With r2SCAN meta-GGA, we obtain for the (320) surface of AlBN2 [Pna21] a surface formation energy of 1.73 J m-2. With r2SCAN meta-GGA, we obtain for the Pt3Sb (110) surface [Pm-3m, No. 221] (remark: perhaps lowered by a distortion) a surface formation energy of 0.52 J m-2.